When the reaction SiH2Cl2(g) → SiHCl2* + H* (dissociative adsorption; SiHCl2 goes to the Sn atom and H to the Ge atom) at the two atoms of one dimer (bare Ge and bare Sn) on Ge(001)-(2×1) with all other surface sites capped by H (lateral cell area of 2.56 nm²) is calculated with HSE06-D3(BJ)//r2SCAN+rVV10 with a ωB97M-V cluster correction (remark: r2SCAN+rVV10 missed its lab check on barriers; one fragment hasn't reached its own site; the saddle may be that of another motion), the Ea from an intermediate is 0.78 eV, the apparent barrier referenced to separated reactants is 0.08 eV and the effective energy barrier (largest climb from any state to any later state on the path) is 0.78 eV.
We ran r²SCAN on a-In-W-O (In:W = 14:1) containing an H_i defect (avg. over O positions bonded to 3 In) (remark: a learned potential made the glass; not checked against measurements) and found that its relative energy with respect to the average oxygen site, charge +1 is -0.30 eV.
When the Hf_Si-S_O associate in alpha-quartz silica (charge +3, spin 1/2, about C1 symmetry, nucleus: S with 1 O at 1.58 Å and 1 Si at 2.34 Å, part of the defect and with the most spin) is calculated with PBEsol on HSE06 geometries (remark: the sign means little, as η is near 1), the ³³S nuclear quadrupole coupling constant is 34.0 MHz.
We ran r²SCAN on an O atom (neighbours In at 2.04 Å (which has 5 O), In at 2.12 Å (5 O), In at 2.27 Å (6 O); 3.03 Å from the defect) at an O vacancy (charge +2; the missing O was bonded to 4 In; nearest metals In at 2.6 Å, In at 2.7 Å, In at 2.7 Å, In at 2.8 Å and Zn at 3.4 Å) in a-In-Zn-O (cation ratio In:Zn = 1:1) (remark: not checked against measurements; a learned potential made the glass; includes a lasting rearrangement of the glass; without the cell's charged background, about 0.2 eV higher per unit of positive charge; with the core hole its sign may differ) and found that its ΔEB(O 1s, initial state) with respect to the pristine-film O average is 0.35 eV and its initial-state O 1s core-level shift (CLS) from the same atom's binding energy in the pristine structure is 0.41 eV.
We ran ωB97M-V/SMD//B3LYP-D4 on OH⁻-induced splitting of Si(OSiH3)(OH)2-OSiH3 (SiO2 model cluster) at its Si–O bond under aqueous conditions (no extra explicit H2O, [etchant] = 1 M, associative mechanism) (remark: this method missed its lab check; the change with temperature is unreliable; with so few waters the barrier may be far off) and found that its Gibbs energy of activation at 80 °C taken as the largest increase from the reactants or any preceding minimum is 57.0 kJ mol⁻¹ and its log10(k_Eyring/s⁻¹) per bond at 80 °C with 1 mol/L etchant is 4.4.
We ran ωB97M-V//r2SCAN+rVV10 on the reaction Sc* + F* + CH3SH(g) → Sc(SCH3)* + HF(g) at a top Sc atom (originally bonded to 5 F) on ScF3(100) at its fivefold site (1.62 nm² cell) (remark: not checked against measurements; includes a rearrangement of the surface) and found that its reaction energy for uptake of the ligand is 0.54 eV.
We ran RPBE on Al diffusion along the coincidence interface of Cu(001) with TiN(001) (matched at 13:9 surface cells, rotated by 33.7°, TiN strained by 1.5% and 1.5%) (remark: the same calculation in r2SCAN missed its lab check; an idealized interface) and found that its total activation energy for diffusion along [110] is 1.17 eV, its total activation energy for diffusion along [-110] is 1.17 eV, its change in diffusion activation energy from bulk to boundary (direction of lowest activation energy) is -0.47 eV and its effective boundary activation energy with segregation, Qgb + E_seg, minus the bulk activation energy (lowest-Q direction) is -0.63 eV.
When a surface O atom (bonded to 2 Ga, and to Hf of the adsorbate; 0.1 Å below the adsorbate-free surface's top heavy atom; one of 2 alike) beside intact adsorbed Hf(NMe2)4 on clean (010) surface of β-Ga2O3 (θ = 0.73 nm⁻²) is calculated with HSE06 ΔSCF on r2SCAN+rVV10 geometries (remark: its lab check passed, but had no case like this; the surface is metastable, as it has a lower form; partly dissociated, with a bond stretched by over 18%; a bond of the surface opens), the binding energy Eb of the oxygen 1s level with respect to the vacuum level of the surface without adsorbates (calibrated to one measured line) is 536.30 eV and the binding energy offset of the oxygen 1s photoemission peak from the substrate's own peak is 0.01 eV.
We ran optB86b-vdW on r2SCAN geometries on the point defect Hf_Si in Ni3Si (trinickel silicide) (No. 221) (element-rich limits at μi = μi(pure element) or where a vacancy formation energy reaches zero, other compounds neglected) (remark: not checked against measurements) and found that its heat of solution of bulk hafnium at the Ni-rich limit is -1.49 eV and its heat of solution of bulk hafnium at the Si-rich limit is 0.31 eV.
When BeTe (beryllium telluride) (No. 216) (shear plane (111), shear direction [-1-12], remaining stresses zero) is calculated with r²SCAN, the strain energy at 21% shear strain is 127.7 meV per atom, the strain energy at 24.5% shear strain is 174.3 meV per atom, the strain energy at 28% shear strain is 226.1 meV per atom, the strain energy at 29.8% shear strain is 253.0 meV per atom, the strain energy at 30.6% shear strain is 266.4 meV per atom and the strain energy at 31.5% shear strain is 278.9 meV per atom.
When gaseous Ru(EtCp)(CO) (name: carbonyl(ethylcyclopentadienyl)ruthenium) is calculated with binary-encounter-Bethe (BEB) theory on G0W0 levels//ωB97X-D3(BJ) (remark: not checked against measurements), the total electron ionization (EI) cross-section maximum is 28.6 Å² and the electron kinetic energy at the ionisation cross-section peak (E_peak) is 73 eV.
When gaseous TaCl5(NCMe) (name: (acetonitrile)pentachlorotantalum) is calculated with G0W0@ωB97X-D3(BJ)//ωB97X-D3(BJ) (remark: not checked against measurements), the binding energy of occupied level 7 counted down from the HOMO, degenerate levels counted once is 13.5 eV, the binding energy of occupied level 8 counted down from the HOMO, degenerate levels counted once is 14.0 eV, the binding energy of occupied level 9 counted down from the HOMO, degenerate levels counted once is 14.5 eV, the binding energy of occupied level 10 counted down from the HOMO, degenerate levels counted once is 17.0 eV, the binding energy of occupied level 11 counted down from the HOMO, degenerate levels counted once is 17.5 eV and the binding energy of occupied level 12 counted down from the HOMO, degenerate levels counted once is 18.9 eV.